Calculated properties

Formula	Space group	System	Theory	Result
hexagonal Mo3GaC2	P6_3/mmc, #194	lattice fixed to that of Nb3GaC2	r²SCAN+rVV10	DOS within ~0.4 eV of EF 0.693 states/eV per atom
orthorhombic Sc3Cu4Si4	Immm, #71	-	DFT (r2SCAN)	DOS within ~0.4 eV of EF 0.234 states/eV per atom
rhombohedral Sr8AuN4	R-3m, #166	[11-20]–[0001] shear strain: +3.6%	DFT (r2SCAN)	DOS within ~0.4 eV of EF 0.239 states/eV per atom; ΔE vs. the undeformed cell 1.016 meV atom⁻¹; τ 0.303 GPa
tetragonal Ba2CuFeO3S	P4/nmm, #129	-	DFT (r2SCAN)	DOS within ~0.4 eV of EF 0.143 states/eV per atom; electron spin polarization in an energy window around EF -42.81 %; largest atomic spin magnetic moment 3.915 μ_B
monoclinic ordered NiSe1.5S0.5	C2/m, #12	under biaxial strain of +1.5% in the (010) plane	DFT (LDA)	DOS within ~0.4 eV of EF 0.496 states/eV per atom
rhombohedral CuPtAl12	R-3, #148	-	DFT-PBEsol	DOS within ~0.4 eV of EF 0.376 states/eV per atom
tetragonal AgTl5	I4/mcm, #140	-	DFT (r2SCAN)	DOS within ~0.4 eV of EF 0.421 states/eV per atom; Voigt–Reuss–Hill shear modulus 4.46 GPa; VRH-averaged elastic modulus E 12.80 GPa; elastic stiffness coefficient c11 36.96 GPa; elastic stiffness coefficient c12 30.47 GPa; elastic stiffness coefficient c13 28.13 GPa
hexagonal YLuCu2Si2	P-6m2, #187	lattice fixed to that of LuScCu2Si2	DFT-PBEsol	DOS within ~0.4 eV of EF 0.390 states/eV per atom